{"compound": "TlAlAu2Ti2", "space_group": "P-4m2", "method": "vdW-DF-cx", "remark": "doubtful: it includes the strain energy of another functional's geometry", "mixing energy relative to TiAuAl and TiAuTl in the F-43m structure [meV/atom]": -6.281}